Calculated properties

According to r2SCAN, a neutral Mn interstitial in Mn (P63/mmc) (36-atom cell) has a largest displacement of a host atom of 0.948 angstrom.